DFT results

We ran DFT-r2SCAN on HgNi2S3 (P-3m1) and found that its electrons per atom (filled shells, Hg 5d) is 10, its band centre from the Fermi level (filled shells, Hg 5d) is -7.08 eV, its electrons per atom (filled shells, Ni 3d) is 8.6, its band centre from the Fermi level (filled shells, Ni 3d) is -2.58 eV, its electrons per atom (filled shells, S 3p) is 4.6 and its band centre from the Fermi level (filled shells, S 3p) is -4.04 eV.